Hf3SnO8 (space group No. 65) by PBEsol → formation energy per atom -2.99 eV atom⁻¹
HfNbS3Te (space group P3m1) by r2SCAN+rVV10 → formation energy per atom -1.26 eV atom⁻¹